Formula & Space group & Method & Result \\
\hline
LuWC2 & R-3m & DFT (r2SCAN) & theoretical density 13.43 g/cm³; cohesive energy 7.26 eV atom⁻¹; DOS(E$_{F}$) 0.404 per eV per atom \\
Au1 Ba3 & No. 166 & DFT (PBE) & theoretical density 4.64 g/cm³; decomposition energy ΔE$_{d}$ (compound minus competing phases) 26 meV atom⁻¹; cohesive energy 2.55 eV atom⁻¹; DOS(E$_{F}$) 1.17 per eV per atom \\